DD-r2SCANH gives the neutral point defect V(Gd) in GdH2O2Cl [P21/m, #11] (cell size N_atoms = 24) a calculated E_gap (HOMO-LUMO) of 3.943 eV, a total spin moment ms of the cell of 22 μ_B and a max. atomic spin moment ms of 6.956 μ_B.